{"compound": "[VCl2(OH)(H2O)3] in aqueous solution", "system": "octahedral, spin multiplicity 3", "method": "ωB97M-V/SMD//B3LYP-D4 with no outer waters", "Wiberg bond order from V to Cl": 0.53, "Wiberg bond order from V to hydroxide": 0.89, "lowest Wiberg bond order from V to water": 0.21, "highest Wiberg bond order from V to water": 0.28}
{"compound": "[VCl6]− in water", "system": "singlet with an octahedral ligand arrangement", "method": "ωB97M-V/SMD//B3LYP-D4 with no outer waters", "Wiberg bond order from V to Cl": 0.83}